DFT results

tetragonal Al2CuPtRu2 in P4/mmm, (110)-oriented surface, 6.4 Å film by DFT-PBEsol -> electronic density of states near the Fermi level (within about 0.2 eV) 1.138 states/eV per atom